Calculated properties

formula; case; functional; remark; result
gaseous LaBr3; name: lanthanum tribromide; ωB97M-V//ωB97X-D3(BJ); -; "Br(4p) character of the hole left by vertical ionisation 97 %; RMS radius of the orbital vacated by vertical ionization 2.2 Å"
hydrogenated amorphous silicon carbonitride (SiCN:H) with 39% H (modelled as Si36N22C28H54); one Ne atom, at one cell's bottleneck, centred 1.96 Å from the nearest atom of the undisturbed glass, closest contact Ne to H 2.19 Å; r2SCAN on r2SCAN+rVV10 geometries; "not checked against measurements; the glass is a bond-switching model"; "gas permeation barrier, taken as the maximum insertion energy along the easiest path through the glass with respect to the free gas 0.20 eV; migration barrier from the lowest-energy site to the highest saddle point on the most favorable path through the glass 0.24 eV"
the reaction Al(CH3)Cl* → AlCl* + CH3* on Al/Ir-terminated IrAl(110); -; harmonic transition-state theory on r2SCAN+rVV10//rev-vdW-DF2; "the same calculation in rev-vdW-DF2 missed its lab check on barriers; no saddle was found on the path"; "log₁₀ of the forward rate constant kf (s⁻¹) at 200 °C 10.4; log₁₀ of the forward rate constant kf (s⁻¹) at 300 °C 10.8; log₁₀ of the forward rate constant kf (s⁻¹) at 400 °C 11.1; 300 °C reverse rate constant per site at unit coverages, log10(k/s⁻¹) 9.0"
OH-terminated α-quartz SiO2(0001) with 9.7 OH nm⁻² as geminal silanols; "surface O atom (bonded to H and Si, and to Zr of the adsorbate; donating an H bond to O; 0.1 Å above the adsorbate-free surface's top heavy atom; one of 2 alike) beside intact adsorbed ZrCl4, 0.70 nm⁻² coverage"; PBEsol ΔSCF on r2SCAN+rVV10 geometries; its lab check passed, but had no case like this; "O 1s XPS peak position on a binding-energy scale zeroed at the adsorbate-free surface's vacuum level and calibrated with one measured line 538.79 eV; O 1s binding energy shift relative to the substrate peak 0.81 eV"
H-covered 4H-SiC(0001); "reaction CH4(g) + H* → CH3* + H2(g) (exchange with a surface group; the two bonds swap partners) at a surface Si atom, A = 0.98 nm² per surface cell"; transition-state theory on ωB97M-V//r2SCAN+rVV10 with a CCSD(T) cluster correction; not checked against measurements; "log10 r (r in s⁻¹ per free site), from the gas phase at 1 Torr and 1100 °C -9.7; log10 r (r in s⁻¹ per free site), from the gas phase at 1 Torr and 1350 °C -7.6; log10 r (r in s⁻¹ per free site), from the gas phase at 1 Torr and 1600 °C -6.0"
stepped Si(001)-(2×1) with rebonded SB steps, H-terminated except at the reaction site; "reaction BH3(g) → BH2* + H* (dissociative adsorption; BH2 goes to the Ge atom and H to the Si atom) at two neighbouring rebonded atoms at a step's foot (bare Si and bare Ge), A = 4.73 nm² per surface cell"; rev-vdW-DF2//r2SCAN+rVV10; not checked against measurements; E(product) − E(separated reactants) -2.18 eV
gaseous Ir(C2H4)2; name: bis(ethylene)iridium; binary-encounter-Bethe (BEB) theory on Hartree-Fock orbitals with an ωB97M-V threshold; "not checked against measurements; Hartree-Fock's electronic state may differ from DFT's"; "total cross section for ionization by electron impact at 50 eV 16.5 Å²; total cross section for ionization by electron impact at 70 eV 17.2 Å²; total cross section for ionization by electron impact at 100 eV 16.7 Å²; total cross section for ionization by electron impact at 200 eV 13.2 Å²; total cross section for ionization by electron impact at 500 eV 7.75 Å²; total cross section for ionization by electron impact at 1000 eV 4.70 Å²"
Si-doped polar orthorhombic (Pca2_1) HfO2 with Si on 3.12% of the cation sites and uncompensated vacancies on 3.12% of the O sites; fully relaxed, one Hf31SiO62 SQS, uniform shift-across (SA) switching path through Pbcm, O passing through the cation planes; PBEsol; not checked against measurements; "ferroelectric switching energy barrier 161.4 meV per formula unit; energy of the switched state relative to the initial state, with the dopant sites unchanged 11.3 meV per formula unit; Psp (half the switching charge along c) 71.8 μC cm⁻²"
Si-H bond cleavage in SiH(GeH3)F-H (SiGe cluster model) by aqueous OH⁻; plus 3 explicit H2O, etchant conc. 1 M, proceeding associatively; DLPNO-CCSD(T)/CBS//B3LYP-D4 plus ωB97M-V/SMD solvation; this method missed its lab check; "free energy of the pre-reaction complex with respect to the isolated reactants at 25 °C 34.4 kJ/mol; relative free energy ΔG of the adduct IM1 at 25 °C (separated reactants taken as zero) -17.7 kJ/mol; G(INT2) − G(separated reactants) at 25 °C (bond broken, new group on the center) 18.4 kJ/mol; relative Gibbs energy of the post-reaction complex (25 °C, separated reactants as zero) -101.4 kJ/mol"
wurtzite-type CoO(0001) surface with a bridging OH coverage of 5.7 nm⁻² (model of the native oxide of Co); butanethiol adsorbed, A = 1.40 nm² per cell; transition-state theory on optB88-vdW//r2SCAN+rVV10; "not checked against measurements; includes a rearrangement of the surface; this method nearly closes the oxide's gap"; "Arrhenius activation energy Ea,des for desorption of the intact molecule, T = 250 °C 1.17 eV; log10 k_des (k_des in s⁻¹) for desorption of the intact molecule at 150 °C 3.5; log10 k_des (k_des in s⁻¹) for desorption of the intact molecule at 250 °C 6.2; log10 k_des (k_des in s⁻¹) for desorption of the intact molecule at 350 °C 8.0; log10 k_des (k_des in s⁻¹) for desorption of the intact molecule at 450 °C 9.3"
bare TiN(100); trimethoxy(phenyl)silane adsorbed, 1.16 nm² cell; r2SCAN+rVV10; crowded by its periodic images; "closest Si···N contact, Si of the molecule to N of the surface 1.75 Å; closest O···Ti contact, O of the molecule to Ti of the surface 2.09 Å; maximum adsorption-induced Si–O bond stretching in the molecule 11 %; Bader charge of the adsorbate -0.14 e"
aqueous-phase reaction of [Zn(NO3)(H2O)5]⁺ with NO3⁻ giving [Zn(NO3)2(H2O)4] + H2O; ligand, in any protonation state: nitrate; PBE0-D3(BJ)/SMD//B3LYP-D4 with no outer waters; "the same calculation in ωB97M-V/SMD missed its lab check; the method's mean absolute error on like measurements is 8.8 log units"; binding constant expressed as log10 K at 25 °C 1.0
NaCl-type ZrP; after r2SCAN structural relaxation; HSE06; -; ρ₀λ figure of merit in the constant-mean-free-path approximation 9.54 ×10⁻¹⁶ Ω m²
CH3N(CH3)CHCH2 adsorbed on the Al/Ni-terminated NiAl(110) surface; -; RPBE//rev-vdW-DF2; the same calculation in rev-vdW-DF2 missed its lab check; "binding energy to the surface (negative if bound) 0.31 eV; E_f [CH4(g)/NH3(g)/H2(g) reference] 5.36 eV"
borophosphosilicate glass with three B and two P to 14 Si (modelled as Si28B6P4O75); reaction P=O + NH3 → P(NH2)-OH of one molecule with one P=O bond, at one 1.45 Å bond picked for a low transition state, with the attacked P bonded to O at 1.45, O at 1.56, O at 1.57 and O at 1.58 Å, and the double bond's O to P at 1.45 Å, the 2nd of 2 such; rev-vdW-DF2 on r2SCAN+rVV10 geometries; "the same calculation in r2SCAN+rVV10 missed its lab check on reaction energies; the glass is a bond-switching model"; reaction energy relative to the gas-phase molecule and the pristine glass (negative = exothermic) 0.25 eV
clean (0001) surface of ruthenium; "reaction HfCl4 → HfCl3* + Cl* at a full inhibitor layer of butylphosphonic acid (bound by BuPO3H2 → PC4H10O3* + ½ H2; 5.7 per nm²), at a gas pressure of 10 Pa, in a 1.57 nm² simulation cell"; transition-state theory on r2SCAN+rVV10; "not checked against measurements; a higher saddle may lie on the way; an inhibitor lifts off the surface, over an unknown barrier; from a constrained structure, not a true saddle; includes a rearrangement of the surface; the inhibitors move aside, over an unknown barrier; the reference layer relaxed to a lower form; with estimated vibrations"; "log10 of net reaction events per site per second at 150 °C, disregarding competing reactions -24.3; log10 of net reaction events per site per second at 250 °C, disregarding competing reactions -19.8; log10 of net reaction events per site per second at 350 °C, disregarding competing reactions -16.7"